DFT results

Au2SiSe3 in Imm2
functional: LDA
enthalpy of formation: 0.07 eV per atom

Ca3MgO in Pm-3m
functional: PBEsol
enthalpy of formation: -1.19 eV per atom